Th4SiBi3 [P2/c]; r²SCAN+rVV10; shear elastic modulus: 36 GPa; Young's modulus: 94 GPa
Mn14FeGa [Cmmm]; r2SCAN; mean atomic volume: 14.3 Å³/atom
Pd6Ag2S (palladium silver sulfide) [Fm-3m]; r2SCAN; enthalpy of formation: -0.17 eV per atom
Nb5Si3 [I4/mcm]; r2SCAN; enthalpy of formation: -0.74 eV per atom [expt.: formation enthalpy = -451.9 kJ/mol, or -0.5855 eV/atom (tetragonal, 298 K)]
Ba6Ni25S27 [Pm-3m]; r2SCAN (remark: the magnetic order is undecided); magnetic moment per atom: 0.01 Bohr magnetons per atom
Sc3Fe intermetallic [Cmcm], (041)-oriented surface; r2SCAN; work function Φ: 3.01 eV
BaAu3Cd2 intermetallic [Pnma], (210)-oriented surface; r2SCAN; work function Φ: 4.05 eV
Mn2Pd4AlSn intermetallic [R-3m]; r2SCAN; shear elastic modulus: 45 GPa; Young's modulus: 122 GPa
orthorhombic VCrO4, temperature: 300; Boltzmann equation in r²SCAN+U (remark: without scattering by spins); Tr(κ_ph)/3 at room temperature from the phonon Boltzmann equation at the r2SCAN+U level: 28.32 W m⁻¹ K⁻¹; smallest principal value of the r2SCAN+U lattice thermal conductivity tensor at room temperature: 26.5 W m⁻¹ K⁻¹; r2SCAN+U Boltzmann-transport phonon thermal conductivity anisotropy factor (highest/lowest direction) at room temperature: 1.11
HfSnO4 (hafnium tin oxide) [P2/c]; HSE06 with spin-orbit coupling, on the junction's k-mesh; calculated bandgap of the junction crystal including SOC: 5.21 eV
Ga2Ti2O7 [P21/c]; r²SCANh; magnetic moment per atom: 0.00 Bohr magnetons per atom
scheelite-type KIO4; HSE06, of the electrons alone, at long wavelengths; birefringence: 0.022; n: 1.566 [expt.: refractive index = 1.6205 (tetragonal, at 589 nm)]
SnS2 (tin sulfide) [Fd-3m]; r²SCAN+rVV10; mean atomic volume: 23.2 Å³/atom
Zr4N [P-3m1], spin-orbit: if heavy; phonons alone in r²SCAN, at 300 K; phonon-limited electrical resistivity at room temperature (r2SCAN, including any spin-orbit correction): 74.70 μΩ·cm; electronic mean free path ℓ at room temperature from r²SCAN, with any spin–orbit coupling correction included: 2.0 nm
Sr6HfO8 (strontium hafnium oxide) [Fm-3m]; Boltzmann equation in the hybrid HSE06; coherence fraction κ_C/κ_L at room temperature (HSE06, BTE): 7.36 %; HSE06 Boltzmann-transport lattice thermal conductivity anisotropy (highest/lowest direction) at room temperature: 1.00; smallest eigenvalue of κ_lat (HSE06, phonon BTE, T = 300 K): 4.51 W m⁻¹ K⁻¹; average frequency-normalised phonon broadening at room temperature at the HSE06 level: 2.8 %; κ_l,avg (HSE06, T = 300 K): 4.51 W m⁻¹ K⁻¹
La3YO6 (lanthanum yttrium oxide) [R-3]; HSE06; BTE-calculated κ_latt in the direction of easiest heat flow at room temperature (DFT-HSE06): 7.37 W m⁻¹ K⁻¹
B1 YTe, wavelength: 800, thickness: 10; PBEsol; minimum plasma energy over polarizations: 5.85 eV; ratio of the second-largest to the largest principal plasma energy: 1; power reflection coefficient at 800 nm: 68 %; localised surface plasmon Q factor (−ε_1/ε_2) for 800 nm light: 1.55; lightness index L*: 52; CIELAB a*: 23
CaPtF6 (calcium platinum fluoride) [R-3]; BSE on r²SCAN; F K-edge XLD: 0.121 Mb; E_CBM − E_peak for the first F K-edge XANES peak (BSE): 4.6 eV
BaLa4Ti4O15 (barium lanthanum titanium oxide) [P3c1]; G₀W₀@r²SCAN, with spin-orbit coupling where it matters, averaged at 300 K, over all directions; G0W0 avg. electron mass m*: 3.071 mₑ
Ba2ZnO3 (barium zinc oxide) [C2/c], (11-1)-oriented surface; r²SCAN+rVV10; specific surface energy: 0.90 J m-2
GdCuO2 (gadolinium copper oxide) [R-3m]; r2SCAN; mass density: 6.56 g/cc; energy above the convex hull of competing phases: 22 meV per atom; atomisation energy per atom: 5.90 eV per atom
IrSb6O12 [R-3]; r2SCAN; enthalpy of formation: -1.21 eV per atom
PdGe2 (palladium germanide) [Pnnm]; anisotropic Eliashberg theory in PBEsol; T_c (aniso. Eliashberg): 0.5 K
InLi4SbO6 [C2]; DD-RSH-CAM with spin-orbit coupling; calculated band gap: 6.60 eV